RaMnSbF [P4/nmm], (100) surface, 9.0 Å film; GGA-PBEsol (remark: not the ground state); mean nearest-neighbor separation 2.601 Å; slab thickness between the outermost nuclei 7.089 Å; minimum distance between any two atoms 2.585 Å
CaRu6P4 [P-6m2], neutral P vacancy (9-fold site), 33-atom cell, from the pure elements; GGA-PBEsol; ΔEf 5.51 eV
Mn2CuAs2O8 [P-1], neutral H interstitial, 26-atom cell, from the pure elements; r²SCAN; ΔEf 0.06 eV
Cs2Hg3Ge2S8 [P-1], (110) surface, 8.0 Å film; HSE06; calculated minimum direct band gap 2.939 eV